Calculated properties

formula  symmetry  system  functional  result
ZrCuH (1 1 2)  P4/nmm  -  DFT (r2SCAN)  work function 3.0 eV
Mn$_5$O$_8$  C2/m  -  r2SCAN+U  overpotential of oxygen evolution 0.59 V; free energy of the step from OH to O 1.82 eV; free energy of adsorbed OH 0.73 eV; distance from 1.6 eV of the free energy of the step from OH to O 0.22 eV
Sr2HfGeO6  I4/m  (110) surface  DFT (r2SCAN)  surface energy 1.3 J/m²
CeTeBr  Pnma  -  r2SCAN+rVV10  energy of formation -1.9 eV per atom